DFT results

rev-vdW-DF2//r²SCAN+rVV10 predicts that the etch step (*O)2SiF2 + HCl(g) → (*O)SiClF2 + *OH (HCl breaking the Si-O back bond) on amorphous SiO2 with 4.1 F per nm² (at the Si that starts bonded to F at 1.56, F at 1.58, O at 1.60 and O at 1.61 Å, whose 1.61 Å bond breaks, 1.45 nm² cell) (remark: not checked against measurements; one patch of a glass that a learned potential made; one site of one small amorphous model; the surface is metastable, as it has a lower form) has an adsorption energy before reaction (negative if bound) of -0.26 eV, a reaction energy (from the separated reactants to the product) of 0.23 eV and a reaction energy (from the separated reactants to the product, at the best site found) of 0.04 eV.
RPBE//r²SCAN+rVV10 gives the etch step (*Si)2(*SiF)Si• + XeF2(g) → (*Si)2(*SiF)SiF + XeF(g) (the dangling bond taking F from XeF2) on Si(100)-(2×1), with one F on each dimer atom (1.18 nm² cell) (remark: not checked against measurements) an adsorption energy before reaction (negative if bound) of 0.04 eV, a reaction energy (from the separated reactants to the separated products) of -2.88 eV, a reaction energy (from the separated reactants to the adsorbed products, before desorption) of -2.79 eV and a desorption energy of the gaseous product of -0.09 eV.
r²SCAN+rVV10 gives the reaction GeCl4(g) → GeCl3* + Cl* (dissociative adsorption; the two halves go to facing atoms of two dimer rows) at whichever two nearby dimer atoms give the lowest path (bare Ge and bare Ge) on clean germanium (001) surface with a 2×1 reconstruction (cell cross-section 2.56 nm² parallel to the surface) (remark: not checked against measurements) an adsorption energy before reaction (negative if bound) of -0.46 eV, a reaction energy (from the separated reactants to the product) of -2.07 eV and a reaction energy (from the separated reactants to the product, at the best site found) of -2.46 eV.
r²SCAN+rVV10 predicts that the reaction SiH3CH3(g) → SiH2CH3* + H* (dissociative adsorption) at the two atoms of one dimer (bare Si and bare Si) on Si0.5Ge0.5 (001) 2x1, clean, fully strained to Si, in-plane strain −2.0% (cell cross-section 2.36 nm² parallel to the surface) (remark: not checked against measurements; one random arrangement of the alloy) has an adsorption energy before reaction (negative if bound) of -0.52 eV and a reaction energy (from the separated reactants to the product) of -2.30 eV.
HSE06-D3(BJ)//r²SCAN+rVV10 gives the reaction PH3(g) → PH2* + H* (dissociative adsorption; PH2 goes to the Si atom and H to the C atom) at an atom of a step's edge and the lower terrace's nearest (bare Si and bare C) on stepped (000-1) surface of 4H-SiC (bilayer step height), all other surface sites capped by H (cell cross-section 2.62 nm² parallel to the surface) (remark: not checked against measurements) an adsorption energy before reaction (negative if bound) of -1.66 eV and a reaction energy (from the separated reactants to the product) of -3.99 eV.
rev-vdW-DF2//r²SCAN+rVV10 gives the etch step (*N)2SiF2 + MeOH(g) → (*N)SiF2(OCH3) + *NH (MeOH breaking the Si-N back bond; once the site has reacted with 1 HF; the site also has a dative bond to *NH2) on β-Si3N4(0001) with 6.0 NH2 and 6.0 NH per nm² (1.50 nm² cell) (remark: not checked against measurements) an adsorption energy before reaction (negative if bound) of -0.57 eV.
ωB97M-V//r²SCAN+rVV10 gives the etch step *HfBr3 + HBr(g) → *HfBr3-Br + H (on 1 O) (HBr splitting its H-Br bond; once the site has reacted with 3 HBr) on amorphous HfO2 with an unpassivated surface (simulation cell with a 1.19 nm² cross-section parallel to the surface) (remark: not checked against measurements; one patch of a glass that a learned potential made) an adsorption energy before reaction (negative if bound) of -0.29 eV.